crystal & method & remark & d$_{TS}$(ad–Cu), shortest, lowest-barrier hop [angstrom] & adatom z coordinate at the saddle point of the easiest hop, with the clean surface's topmost atom at z = 0 [angstrom] & net atomic charge from Bader analysis at the saddle of the easiest hop [e] & unsigned Hirshfeld spin moment of the adatom in the transition state for the easiest hop [μ_B] \\
\hline
single Ru adatom on Cu(100) with Cr in a quarter of its top layer & PBEsol & a lower site may have been missed; functionals disagree on its spin; the added element's arrangement is assumed & 2.30 & 1.45 & -0.31 & 1.44 \\